| compound | space group | case | theory | calculated occupied-unoccupied gap [eV] |
|---|---|---|---|---|
| K2PtF6 | P-3m1 | O substituting for F, 5.56% O | GGA-PBEsol | 0.256 |
| monoclinic Pb2Sn4S3Se3 | No. 6 | Se_Pb (q = 0) defect (next to 5 S and 1 Se), cell size N_atoms = 24 | GGA-PBEsol | 0.000 |